First-principles data

## ZrCu2GeS4 [C2/m, no. 12]
r2SCAN results
calculated direct band gap: 0.55 eV